First-principles data

Y2Be2(BO3)3(OH)·H2O (P1, No. 1); HSE06 with spin-orbit coupling; HSE06 direct–fundamental gap difference including SOC: 0.28 eV; HSE06 energy gap without minus with spin-orbit interaction: 0.00 eV
huntite-type yttrium gallium borate (R32, No. 155); HSE06 with spin-orbit coupling; HSE06 direct–fundamental gap difference including SOC: 0.25 eV; HSE06 energy gap without minus with spin-orbit interaction: 0.00 eV
ordered Hf0.25Zr0.75O2 (P-43m, No. 215); HSE06 with spin-orbit coupling; HSE06 direct–fundamental gap difference including SOC: 0.05 eV; HSE06 energy gap without minus with spin-orbit interaction: 0.00 eV
SnIn3Pt2Pd2Ti4Li3 (Cm, No. 8); HSE06 with spin-orbit coupling; HSE06 direct–fundamental gap difference including SOC: 0.09 eV; HSE06 energy gap without minus with spin-orbit interaction: 0.00 eV
MgCdZn2P4 (P21); HSE06 with spin-orbit coupling; HSE06 direct–fundamental gap difference including SOC: 0.24 eV; HSE06 energy gap without minus with spin-orbit interaction: 0.02 eV
wurtzite indium antimonide; HSE06 with spin-orbit coupling; HSE06 direct–fundamental gap difference including SOC: 0.00 eV; HSE06 energy gap without minus with spin-orbit interaction: 0.26 eV
GeAsSe (P-3m1, No. 164); HSE06 with spin-orbit coupling; HSE06 direct–fundamental gap difference including SOC: 0.11 eV; HSE06 energy gap without minus with spin-orbit interaction: -0.05 eV
zirconium monosilicide (F-43m, No. 216); HSE06 with spin-orbit coupling; HSE06 direct–fundamental gap difference including SOC: 0.00 eV; HSE06 energy gap without minus with spin-orbit interaction: 0.06 eV
Be2LaB2O6F (Pmn2_1, No. 31); HSE06 with spin-orbit coupling; HSE06 direct–fundamental gap difference including SOC: 0.33 eV; HSE06 energy gap without minus with spin-orbit interaction: -0.01 eV
ordered Sn0.5Ge0.5Te (R3m, No. 160); HSE06 with spin-orbit coupling; HSE06 direct–fundamental gap difference including SOC: 0.24 eV; HSE06 energy gap without minus with spin-orbit interaction: 0.17 eV
ThBe2B2O7 (Pmn2_1, No. 31); HSE06 with spin-orbit coupling; HSE06 direct–fundamental gap difference including SOC: 0.00 eV; HSE06 energy gap without minus with spin-orbit interaction: 0.03 eV
Ga2CuAsSe2 (I-4m2, No. 119); HSE06 with spin-orbit coupling; HSE06 direct–fundamental gap difference including SOC: 0.00 eV; HSE06 energy gap without minus with spin-orbit interaction: 0.08 eV
Tl4O3 (P2_1/m, No. 11); HSE06 with spin-orbit coupling; HSE06 direct–fundamental gap difference including SOC: 0.26 eV; HSE06 energy gap without minus with spin-orbit interaction: 0.06 eV
W8Hg3Se16 (P-3m1, No. 164); HSE06 with spin-orbit coupling; HSE06 direct–fundamental gap difference including SOC: 0.00 eV; HSE06 energy gap without minus with spin-orbit interaction: 0.12 eV
GaGeSe (P3m1); HSE06 with spin-orbit coupling; HSE06 direct–fundamental gap difference including SOC: 0.00 eV; HSE06 energy gap without minus with spin-orbit interaction: 0.10 eV
anatase-type ZrO2 (I41/amd); HSE06 with spin-orbit coupling; HSE06 direct–fundamental gap difference including SOC: 0.22 eV; HSE06 energy gap without minus with spin-orbit interaction: 0.00 eV
GeSeS (Pmmn); HSE06 with spin-orbit coupling; HSE06 direct–fundamental gap difference including SOC: 0.31 eV; HSE06 energy gap without minus with spin-orbit interaction: 0.00 eV
SnIn3Pt3PdTi4Li3 (R3m, No. 160); HSE06 with spin-orbit coupling; HSE06 direct–fundamental gap difference including SOC: 0.19 eV; HSE06 energy gap without minus with spin-orbit interaction: 0.01 eV
BiTl3O3 (P2_13, No. 198); HSE06 with spin-orbit coupling; HSE06 direct–fundamental gap difference including SOC: 0.03 eV; HSE06 energy gap without minus with spin-orbit interaction: 0.10 eV
SbTeI (Pnma); HSE06 with spin-orbit coupling; HSE06 direct–fundamental gap difference including SOC: 0.07 eV; HSE06 energy gap without minus with spin-orbit interaction: 0.21 eV